Simulation summary

We ran r2SCAN meta-GGA on NiRhZnAl (F-43m) and found that its electrons per atom (filled shells, Al 3p) is 2.5 and its band centre from the Fermi level (filled shells, Al 3p) is -4.39 eV.

We ran r2SCAN+U on kanonaite (MnAlSiO$_{5}$) and found that its quadrupole coupling size (Al) is 0.972 MHz, its highest NQR line (Al) is 0.258 MHz, its field gradient Vzz (Si) is 2.47 ×10²¹ V/m² and its field gradient's asymmetry (Si) is 0.44.

When Ho$_{3}$YIn$_{4}$Te$_{8}$ (R-3m, no. 166) is calculated with r2SCAN+rVV10, the nearest neighbours (Ho–Te) is 3.07 Å, the nearest neighbours (Y–Te) is 3.08 Å and the nearest neighbours (In–Te) is 3.36 Å.

When YNiIn$_{4}$ (Cmcm, no. 63) is calculated with r2SCAN meta-GGA, the field gradient Vzz (Y) is 4.90 ×10²¹ V/m², the field gradient's asymmetry (Y) is 0.33, the field gradient Vzz (Ni) is -1.26 ×10²¹ V/m², the field gradient's asymmetry (Ni) is 0.77, the quadrupole coupling size (Ni) is 4.94 MHz and the highest NQR line (Ni) is 2.70 MHz.

When HfRhCuIn (F-43m) is calculated with r2SCAN meta-GGA, the reflectance (450 nm) is 49 %, the reflectance (550 nm) is 35 %, the reflectance (633 nm) is 40 % and the reflectance (650 nm) is 44 %.

We ran r2SCAN+rVV10 on K$_{3}$TlPa$_{2}$Se$_{6}$ (C2/m, no. 12) and found that its sizes of spin moments (with spin-orbit coupling, Pa) is 0.86 μB.

When Sr$_{5}$Ni$_{2}$Sb (I4/mcm, no. 140) is calculated with r2SCAN meta-GGA, the formation energy is -0.33 eV per atom.

When K$_{2}$TlCeCl$_{6}$ (P2$_{1}$/c, no. 14) is calculated with HSE06 hybrid DFT, the computed band gap is 4.79 eV.

We ran r2SCAN meta-GGA on MgTiNi2Sb2 (I-42d) and found that its electrons per atom (filled shells, Ti 3d) is 2.9, its band centre from the valence band top (filled shells, Ti 3d) is -2.09 eV, its electrons per atom (filled shells, Ni 3d) is 9.0, its band centre from the valence band top (filled shells, Ni 3d) is -2.41 eV, its electrons per atom (filled shells, Sb 5s) is 1.6 and its band centre from the valence band top (filled shells, Sb 5s) is -10.30 eV.

When Sc$_{3}$SeI$_{4}$Cl$_{3}$ (P3m1, no. 156) is calculated with r2SCAN+rVV10, the electron effective mass is 1.90 electron masses.

When F8IK2Rb (I-4m2) is calculated with r2SCAN meta-GGA, the computed least direct gap is 4.72 eV and the computed band gap with spin-orbit coupling is 4.08 eV.

When K$_{4}$CeY$_{3}$Te$_{8}$ (R-3m, no. 166) is calculated with r2SCAN+rVV10, the electrons per atom (filled shells, K 3p) is 6.0, the band centre from the valence band top (filled shells, K 3p) is -14.40 eV, the electrons per atom (filled shells, Ce 5d) is 1.8, the electrons per atom (filled shells, Ce 4f) is 1.2, the band centre from the valence band top (filled shells, Ce 4f) is -0.17 eV and the electrons per atom (filled shells, Y 4d) is 1.8.

When Sc$_{6}$InGa (P4/mmm, no. 123) is calculated with r2SCAN meta-GGA, the interband ε2 (3 eV) is 9.0 and the interband ε2 (5 eV) is 9.2.

When CaLaPd$_{4}$Ga$_{2}$ (P-6m2, no. 187) is calculated with r2SCAN meta-GGA, the absorption of a small sphere in water (400 to 700 nm) is 27 μm²/μm³ and the absorption of a small sphere in water (700 to 1350 nm) is 5.8 μm²/μm³.

We ran r2SCAN meta-GGA on BaCaHg2F8 (I-4m2) and found that its distance to the next valence band is 0.00 eV.

When Ra$_{2}$AmSbO$_{6}$ (R-3m, no. 166) is calculated with r2SCAN meta-GGA, the electron density of states mass is 1.9 m_e, the effective density of conduction states at 300 K is 6.3e+19 per cm³, the distance to the next conduction band of its spin is 2.76 eV, the distance to the conduction bottom of the other spin is 1.72 eV, the hole mass is 2.8 m_e and the hole density of states mass is 4.3 m_e.

When Co3RuS8 (R-3) is calculated with r2SCAN meta-GGA, the mean Bader charge (Co) is 0.74 e, the mean Bader charge (Ru) is 0.68 e and the mean Bader charge (S) is -0.36 e.

We ran r2SCAN meta-GGA on LaAg$_{3}$In$_{2}$ (Cmmm, no. 65) and found that its field gradient Vzz (La) is 4.25 ×10²¹ V/m², its field gradient's asymmetry (La) is 0.32, its quadrupole coupling size (La) is 21.1 MHz, its highest NQR line (La) is 4.49 MHz, its field gradient Vzz (In) is 5.03 ×10²¹ V/m² and its field gradient's asymmetry (In) is 0.18.

We ran r2SCAN meta-GGA on SrCa$_{2}$Ir (Cmcm, no. 63) and found that its states at the Fermi level is 0.55 per eV per atom.

We ran r2SCAN+rVV10 on C$_{12}$H$_{12}$BrPS (P-1, no. 2) and found that its volume is 11.1 Å³ per atom.

We ran r2SCAN+rVV10 on C$_{2}$H$_{7}$ClN$_{4}$S (P2$_{1}$/c, no. 14) and found that its distance to the next valence band is 0.00 eV.

We ran r2SCAN+U shifted to the HSE06 gap on CoTi(SO$_{4}$)$_{3}$ (Cc, no. 9) and found that its refractive index at 589 nm (along a) is 1.82, its refractive index at 589 nm (along b) is 1.83 and its refractive index at 589 nm (perpendicular to the ab plane) is 1.84.

We ran r2SCAN meta-GGA on CaCdO$_{2}$ (P4/mmm, no. 123) and found that its nearest neighbours (Ca–O) is 2.37 Å and its nearest neighbours (Cd–O) is 2.37 Å.

We ran r2SCAN meta-GGA on Pd$_{2}$ZnIn (P4/mmm, no. 123) and found that its electrons per atom (filled shells, In 5p) is 2.4 and its band centre from the Fermi level (filled shells, In 5p) is -3.87 eV.